First-principles data

## BaCoTe2O8 (1 0 0) surface in C2/m, 4.2 Å film
DFT (PBEsol) results
E$_{surf}$: 0.46 J/m²

## CsCl-type RhIn in Pm-3m, Ru substituting for In, 1 in 16
DFT (PBEsol) results
DOS spin polarization near E$_F$: -13.17 %

## tetragonal Ge$_2$Si in I4$_1$/amd, (101) slab, 3.9 Å film, hydrogen-capped
DFT (PBEsol) results
electron affinity (EA): 3.03 eV

## tetragonal HfZr$_4$TiSi$_4$ in P4/m, neutral B interstitial ($\mathrm{B_{i}}$), 30-atom cell
r2SCAN meta-GGA results
density of states within about 0.4 eV of the Fermi energy: 0.628 states/eV per atom